Simulation summary

formula & case & theory & remark & result \\
\hline
initially bare Mo(100), then modified (added Cl: 1.3 per nm²) & recoil ejection of MoCl from the surface, kick along the outward normal to the group MoCl as a whole with ligands that it shared with its neighbours, which has 9 Mo-Mo and 1 Cl-Mo bonds to the surface and whose Mo lies 2.11 Å below the highest atom, 0.79 nm² cell at 0 K & RPBE on r2SCAN geometries & the same calculation in r2SCAN missed its lab check on differences between elements' cohesive energies & frozen-geometry removal energy E$_{rem}$ of neutral MoCl 6.95 eV \\
clean Cu(111) + 4.6 I/nm² & recoil ejection of CuI from the surface, kick along the outward normal to the group CuI as a whole with ligands that it shared with its neighbours, which has 9 Cu-Cu and 2 I-Cu bonds to the surface and whose Cu lies 2.22 Å below the highest atom, 0.66 nm² cell at 0 K & r²SCAN & this method missed its lab check on differences between elements' cohesive energies & frozen-geometry removal energy E$_{rem}$ of neutral CuI 4.71 eV \\
bare Al(100) surface & recoil ejection of Al from the surface, kick along the outward normal to the Al atom, which has 12 Al-Al bonds to the surface and lies 2.03 Å below the highest atom, 1.27 nm² cell at 0 K & PBEsol on r2SCAN geometries & the same calculation in r2SCAN missed its lab check on differences between elements' cohesive energies; not converged with the k-mesh & ΔE for removal of neutral Al to infinity (all atoms frozen) 5.00 eV \\
H-capped Si(110) (one H per top Si) after extra H uptake of 6.4 per nm² & recoil ejection of SiH3 from the surface, kick along the outward normal to the group SiH3 as a whole, which has 1 Si-Si bond to the surface and whose Si lies 1.36 Å below the highest atom, 1.25 nm² cell at 0 K & PBEsol on r2SCAN geometries & the same calculation in r2SCAN missed its lab check on differences between elements' cohesive energies & frozen-geometry removal energy E$_{rem}$ of neutral SiH$_{3}$ 3.30 eV \\
initially bare Ge(100), with buckled dimers (p(2×2)), then modified (added HBr: 1.6 per nm²) & recoil ejection of Br from the surface, kick along the outward normal to the Br atom, which has 1 Br-Ge bond to the surface and is outermost, 1.28 nm² cell at 0 K & r2SCAN+rVV10 on r2SCAN geometries & the same calculation in r2SCAN missed its lab check on differences between elements' cohesive energies & ΔE for removal of neutral Br to infinity (all atoms frozen) 3.40 eV \\
rearranged form of amorphous Al2O3 with F & recoil ejection of F from the surface, kick along the outward normal to the F atom, which has 1 F-Al bond to the surface and is outermost, 1.11 nm² cell at 0 K & HSE06 on r2SCAN geometries & not checked against measurements; a learned potential made the glass & ΔE for removal of neutral F to infinity (all atoms frozen) 6.87 eV \\
rearranged form of amorphous SiO2 with OH, then modified (added HF: 0.7 per nm²) & recoil ejection of Si(OH)2 from the surface, kick along the outward normal to the group Si(OH)2 as a whole, which has 2 Si-O bonds to the surface and whose Si lies 2.52 Å below the highest atom, 1.45 nm² cell at 0 K & r2SCAN+rVV10 on r2SCAN geometries & not checked against measurements; a learned potential made the glass & frozen-geometry removal energy E$_{rem}$ of neutral Si(OH)$_{2}$ 11.31 eV \\
initially clean m-HfO$_{2}$(-111) carrying 0.8 added HCl per nm² & recoil ejection of Cl from the surface, kick along the outward normal to the Cl atom, which has 3 Cl-Hf bonds to the surface and is outermost, 1.31 nm² cell at 0 K & r²SCAN & not checked against measurements & ΔE for removal of neutral Cl to infinity (all atoms frozen) 5.50 eV \\
initially bare TiN(100), then modified (N replaced by 3 F: 8.4 per nm²) & recoil ejection of F from the surface, kick along the outward normal to the F atom, which has 1 F-Ti bond to the surface and is outermost, 0.71 nm² cell at 0 K & r2SCAN+rVV10 on r2SCAN geometries & not checked against measurements & ΔE for removal of neutral F to infinity (all atoms frozen) 6.33 eV \\
bare W(211) surface & recoil ejection of W from the surface, kick along the outward normal to the W atom, which has 8 W-W bonds to the surface and is outermost, 0.98 nm² cell at 0 K & PBEsol on r2SCAN geometries & the same calculation in r2SCAN missed its lab check on differences between elements' cohesive energies; the free atom's calculated spin isn't the real one's & ΔE for removal of neutral W to infinity (all atoms frozen) 10.81 eV \\
initially bare cubic TaN(100), then modified (added F: 1.3 per nm²) & recoil ejection of F from the surface, kick along the outward normal to the F atom, which has 1 F-Ta bond to the surface and is outermost, 0.77 nm² cell at 0 K & r²SCAN & not checked against measurements & ΔE for removal of neutral F to infinity (all atoms frozen) 6.19 eV \\
monolayer MoS$_{2}$ with 1.4 H per nm² added & recoil ejection of SH from the surface, kick along the outward normal to the group SH as a whole, which has 3 S-Mo bonds to the surface and whose S lies 1.06 Å below the highest atom, 1.40 nm² cell at 0 K & r²SCAN & not checked against measurements & frozen-geometry removal energy E$_{rem}$ of neutral SH 3.01 eV \\
(2×1)-reconstructed Si$_{0.5}$Ge$_{0.5}$(100) surface with one H bonded to each dimer atom and 3.3 HF per nm² added afterward & recoil ejection of GeHSiF3 from the surface, kick along the outward normal to the group GeHSiF3 as a whole, which has 2 Ge-Ge bonds to the surface and whose Ge lies 3.13 Å below the highest atom, 1.22 nm² cell at 0 K & r2SCAN+rVV10 on r2SCAN geometries & not checked against measurements & frozen-geometry removal energy E$_{rem}$ of neutral GeHSiF$_{3}$ 4.62 eV \\
GaN(0001), with H on three in four of the top Ga atoms & recoil ejection of GaH from the surface, kick along the outward normal to the group GaH as a whole, which has 3 Ga-N bonds to the surface and whose Ga lies 1.55 Å below the highest atom, 1.05 nm² cell at 0 K & r²SCAN & not checked against measurements & frozen-geometry removal energy E$_{rem}$ of neutral GaH 7.67 eV \\
initially bare Ru(10-10), then modified (added O: 8.7 per nm²) & recoil ejection of O from the surface, kick along the outward normal to the O atom, which has 3 O-Ru bonds to the surface and is outermost, 0.92 nm² cell at 0 K & r2SCAN+rVV10 on r2SCAN geometries & the same calculation in r2SCAN missed its lab check on differences between elements' cohesive energies & ΔE for removal of neutral O to infinity (all atoms frozen) 5.51 eV \\
MgO(100) with 2 F substituted for each O at 0.7 per nm², from the bare surface & recoil ejection of MgF2 from the surface, kick along the outward normal to the group MgF2 as a whole with ligands that it shared with its neighbours, which has 4 Mg-O and 5 F-Mg bonds to the surface and whose Mg lies 1.41 Å below the highest atom, 1.41 nm² cell at 0 K & HSE06 on r2SCAN geometries & not checked against measurements & frozen-geometry removal energy E$_{rem}$ of neutral MgF$_{2}$ 13.75 eV \\
β-Si$_{3}$N$_{4}$(0001) with surface densities of 6.0 nm⁻² for NH$_{2}$ and 6.0 nm⁻² for NH & recoil ejection of N from the surface, kick along the outward normal to the N atom, which has 3 N-Si bonds to the surface and lies 2.10 Å below the highest atom, 1.50 nm² cell at 0 K & PBEsol on r2SCAN geometries & not checked against measurements & ΔE for removal of neutral N to infinity (all atoms frozen) 11.77 eV \\
bare Ir(100) surface & recoil ejection of Ir from the surface, kick along the outward normal to the Ir atom, which has 8 Ir-Ir bonds to the surface and is outermost, 1.18 nm² cell at 0 K & r2SCAN+rVV10 on r2SCAN geometries & the same calculation in r2SCAN missed its lab check on differences between elements' cohesive energies & ΔE for removal of neutral Ir to infinity (all atoms frozen) 8.44 eV \\